Simulation summary

the N_O defect in a-In-Ga-Zn-O with a cation ratio of In:Ga:Zn = 1:1:4 (charge +1, as N bonded to an O, with O bonded to In at 2.13 Å, In at 2.34 Å, and N bonded to Zn at 1.89 Å, Zn at 1.98 Å, Zn at 1.98 Å) was studied in r2SCAN meta-GGA (remark: a learned potential made the glass), where its bond length d(O-N) equals 1.546 angstrom, its highest local vibrational mode frequency of the defect (harmonic, frozen host) equals 700 cm^-1, its atoms-in-molecules (AIM) charge on that oxygen atom equals -0.87 e and its atoms-in-molecules (AIM) charge on that nitrogen atom equals -0.85 e.